First-principles data

hydrogen-passivated silicon (001) surface with 2×1 periodicity, reaction SiH2(g) + H* → SiH3* (insertion in a surface bond) at a surface Ge atom next to Ge, 2.36 nm² cell by r2SCAN+rVV10 (remark: a structure isn't fully relaxed) => change in zero-point energy from the separated reactants to the product 0.16 eV
amorphous HfO2 with 6.7 F/nm², etch step *HfF4 + *O + HF(g) + HF(g) → *HfF4-F + *O-H + HF(g) (HF splitting its H-F bond over HfF4 and O, with a second HF as the proton's relay), at a site where one Hf atom starts bonded to O at 1.96, O at 2.03, O at 2.03, F at 2.16, F at 2.18, F at 2.25, F at 2.43 Å, 1.19 nm² cell by r2SCAN+rVV10 (remark: one patch of a glass that a learned potential made; one site of one small amorphous model; other bonds change too; the product isn't quite the equation's; the surface is metastable, as it has a lower form) => difference in zero-point vibrational energy between the separated products and the separated reactants 0.11 eV